DFT results

Q: What does ωB97M-V/SMD//B3LYP-D4 give for TS3 of the aqueous Si(OH)F$_2$-NHSiH$_3$ + H$_2$PO$_4$⁻ reaction (Si–N cleavage, cluster model of SiN_x) (3 further explicit waters, etchant at 1 mol/L, associative path; at this point: Si-N breaks)?
A: The Si-N Wiberg bond order (bond to the leaving group) is 0.18, the intrinsic atomic orbital charge on the central Si is 2.00 e and the intrinsic atomic orbital charge on the leaving N is -0.98 e.